compound	system	theory	remark	result
aluminium nitride	vacant N site (Va_N), charge -1	r²SCAN	the ground state's spin is unsure; leaves out electrons in basins with no nucleus	average Bader charge of 2 Al atoms 1.8 Å from the defect center (lower-valued of 2 types at that distance) 1.81 e; q_Bader(Al) for one atom 1.8 Å from the defect center (higher of 2 distinct values at this distance) 1.90 e; Bader charge on a single Al atom at 1.9 Å from the defect centre 1.51 e; mean QTAIM charge q(N) of 5 atoms 3.0 Å from the centre of the defect -2.39 e; Bader charge on a single Al atom at 3.0 Å from the defect centre 2.39 e; Bader charge on a single N atom at 3.1 Å from the defect centre -2.41 e
alpha-aluminum(III) oxide	substitutional Be impurity at the Al site (Be_Al), charge -1, atom: Al with 6 O at 1.87 to 1.95 Å, 3.1 Å from the defect	r²SCAN	-	Al Bader charge q (ground state) 2.52 e; shift in the QTAIM atomic charge of Al from its value in the defect-free crystal 0.01 e
clean RuAl(110) surface	surface Al atom (bonded to 6 Ru and 4 Al, and to W of the adsorbate; 0.1 Å below the adsorbate-free surface's top heavy atom; one of 2 alike) beside reacted WCl5 (split into Cl3W (on Al and Ru) and 2 × Cl (on Al and Ru)), coverage 1.00 per nm²	r2SCAN on r2SCAN+rVV10 geometries	other products may be lower	ground-state q_Bader(Al) 1.85 e; q_Bader(Al) with the core hole (hole charge included) 0.39 e; highest minus lowest initial-state Al 2p3/2 core-level shift (CLS) among like atoms 0.08 eV
bare NiAl(110)	Al atom (bonded to 3 N, and to Ni of the surface) of intact adsorbed Al(NMe2)3, coverage 1.08 per nm²	r2SCAN on r2SCAN+rVV10 geometries	-	ground-state q_Bader(Al) 2.28 e; q_Bader(Al) with the core hole (hole charge included) 1.86 e; increase in the adsorbate's Bader electron population with the core hole (an overestimate of the charge transfer) 1.19